Cd4GeSe6 (Cc, No. 9) by strained cells' stresses (r2SCAN+rVV10) => longitudinal elastic constant cl (input to AMSET) 61 GPa
hexagonal Y2O2S (P-3m1) by strained cells' stresses (r2SCAN+rVV10) => longitudinal elastic constant cl (input to AMSET) 226 GPa